DFT results

Calculations on the cleavage of adsorbed SiHOC(CF$_{3}$)(CHC(CF$_{3}$)(O)) into surface-bound hexafluoroacetylacetonate and SiH on the (0001) face of ruthenium (hfac: hexafluoroacetylacetonate) with optB88-vdW//rev-vdW-DF2 (remark: the same calculation in rev-vdW-DF2 missed its lab check) yield an activation energy (E$_{a}$) relative to the adsorbed reactant state of 0.34 eV.
Calculations on H atom transfer from adsorbed CH$_{3}$NHCH$_{2}$CH$_{2}$N(CH$_{3}$)CH$_{3}$ to the Si-terminated CoSi$_{2}$(111) surface, leaving CH$_{3}$N(CH$_{3}$)CH$_{2}$CH$_{2}$NCH$_{3}$* with r2SCAN+rVV10//rev-vdW-DF2 (remark: the same calculation in rev-vdW-DF2 missed its lab check) yield an activation energy (E$_{a}$) relative to the adsorbed reactant state of 0.82 eV and a transition-state energy referenced to the vapour-phase reactant of -1.23 eV.